According to r²SCAN+rVV10, the band of the rock of CH3 bonded to N (mixed with the antisymmetric deformation of CH3 bonded to N; the highest in wavenumber of 3 such; 2 modes per cell) at the reacting site after the step O-SiMe3* + ZrCp(NMe2)3 → O-Zr(C5H5)(NMe2)2* + SiMe3(NMe2) (earlier: SiMe3(NMe2) binds at O-H and loses NMe2 as HNMe2) on α-cristobalite SiO2(101) surface with 4.9 single silanol groups per nm² (1.6 nm² cell) (remark: such values missed their lab check in r2SCAN+rVV10; the product may have lower forms) has an intensity-weighted harmonic frequency ΣI_iω_i/ΣI_i of 1263 cm-1.